compound & space group & system & method & index of refraction at 589 nm (excitons included) & measured \\
\hline
B3 beryllium telluride & - & - & HSE06+BSE & 2.989 & refractive index 2.65 (at 589 nm) \\
MgZn3O4 & P-43m & at 4 GPa & HSE06+BSE & 2.110 & - \\